DFT results

Task: estimate the PET-MAD-S 1.6+D3(BJ) (machine-learned potential) result for Rb2Al2BiAsH2 (Pc) (2 + 2 superlattice).
Answer: shear modulus (Hill average) 20.07 GPa, Young's modulus (Hill average) 49.61 GPa, Poisson's ratio (Hill average) 0.236, longitudinal speed of sound in a polycrystal 3.731 km/s, transverse speed of sound in a polycrystal 2.194 km/s and elastic Debye temperature 246.2 K

Task: estimate the PET-OMat-S (machine-learned potential) result for Fe4Co2SiGe (Pmn21) (superlattice with 2/2 periodicity).
Answer: shear modulus (Hill average) 91.64 GPa, Young's modulus (Hill average) 240.8 GPa, Poisson's ratio (Hill average) 0.314, longitudinal speed of sound in a polycrystal 6.468 km/s, transverse speed of sound in a polycrystal 3.370 km/s and elastic Debye temperature 499.3 K

Q: What does PET-MAD-S 1.6 (machine-learned potential) give for HfBiSb (Pma2) (2 + 2 superlattice)?
A: The shear modulus (Hill average) is 27.57 GPa, the Young's modulus (Hill average) is 74.58 GPa, the Poisson's ratio (Hill average) is 0.353, the longitudinal speed of sound in a polycrystal is 3.322 km/s, the transverse speed of sound in a polycrystal is 1.584 km/s and the elastic Debye temperature is 179.8 K.

Q: What does GFN1-xTB (tight binding) give for ordered In0.5Ga0.5P (P3m1) (superlattice with 3/3 periodicity)?
A: The shear modulus (Hill average) is 31.61 GPa, the Young's modulus (Hill average) is 82.47 GPa, the Poisson's ratio (Hill average) is 0.305, the Vickers hardness (empirical estimate) is 4.773 GPa, the longitudinal speed of sound in a polycrystal is 5.155 km/s and the transverse speed of sound in a polycrystal is 2.733 km/s.

Task: estimate the PET-OMat-S (machine-learned potential) result for TaMoV2C2 (Pm).
Answer: shear modulus (Hill average) 116.5 GPa, Young's modulus (Hill average) 302.5 GPa, highest zone-centre vibration of the computed cell 707.4 cm⁻¹, Poisson's ratio (Hill average) 0.298, longitudinal speed of sound in a polycrystal 6.634 km/s and transverse speed of sound in a polycrystal 3.560 km/s

Q: What does MACE-MPA-0 (machine-learned potential) give for germanium disulfide (GeS2) (I-42d)?
A: The shear modulus (Hill average) is 14.63 GPa, the Young's modulus (Hill average) is 36.06 GPa, the elastic constant C11 is 43.08 GPa, the elastic constant C12 is 0.37 GPa, the elastic constant C13 is 20.11 GPa and the elastic constant C33 is 41.90 GPa.
In experiments on GeS2 (amorphous), the shear modulus is 6.06 GPa (glass, listed for glass transition range) and the Young's modulus is 20 GPa.

Q: What does DFT-PBEsol give for VSnO4 (P-421m) (2 + 2 superlattice)?
A: The shear modulus (Hill average) is 100.7 GPa, the Young's modulus (Hill average) is 261.5 GPa, the largest spin moment on one atom is 0.853 μB, the Poisson's ratio (Hill average) is 0.299, the longitudinal speed of sound in a polycrystal is 7.686 km/s and the transverse speed of sound in a polycrystal is 4.119 km/s.

Q: What does PET-OMat-S (machine-learned potential) give for Pt2Pd2SiGe (P4mm) (superlattice with 1/1 periodicity)?
A: The shear modulus (Hill average) is 36.57 GPa, the Young's modulus (Hill average) is 102.0 GPa, the highest zone-centre vibration of the computed cell is 411.1 cm⁻¹, the Poisson's ratio (Hill average) is 0.394, the longitudinal speed of sound in a polycrystal is 4.121 km/s and the transverse speed of sound in a polycrystal is 1.722 km/s.

Task: estimate the DFT-HSE06 result for ordered CdSe0.5S0.5 (P3m1) (superlattice with 3/3 periodicity).
Answer: shear modulus (Hill average) 17.13 GPa, Young's modulus (Hill average) 46.57 GPa, Poisson's ratio (Hill average) 0.359, longitudinal speed of sound in a polycrystal 3.904 km/s, transverse speed of sound in a polycrystal 1.829 km/s and elastic Debye temperature 203.8 K

Q: What does PET-OMat-S (machine-learned potential) give for AlGaSSe2 (Imm2) (superlattice with 1/1 periodicity)?
A: The shear modulus (Hill average) is 19.25 GPa, the Young's modulus (Hill average) is 46.75 GPa, the highest zone-centre vibration of the computed cell is 467.2 cm⁻¹, the Poisson's ratio (Hill average) is 0.215, the longitudinal speed of sound in a polycrystal is 3.978 km/s and the transverse speed of sound in a polycrystal is 2.398 km/s.

Q: What does DFT-PBEsol give for MgZnC (R-3m) (2 + 2 superlattice)?
A: The shear modulus (Hill average) is 84.31 GPa, the Young's modulus (Hill average) is 204.0 GPa, the Poisson's ratio (Hill average) is 0.209, the longitudinal speed of sound in a polycrystal is 7.052 km/s, the transverse speed of sound in a polycrystal is 4.274 km/s and the elastic Debye temperature is 611.0 K.

Task: estimate the SevenNet-l3i5 (machine-learned potential) result for ordered Ta2.5Nb2.5Mn (Pmmm) (superlattice with 1/1 periodicity).
Answer: shear modulus (Hill average) 28.95 GPa, Young's modulus (Hill average) 82.68 GPa, Poisson's ratio (Hill average) 0.428, longitudinal speed of sound in a polycrystal 4.393 km/s, transverse speed of sound in a polycrystal 1.560 km/s and elastic Debye temperature 204.4 K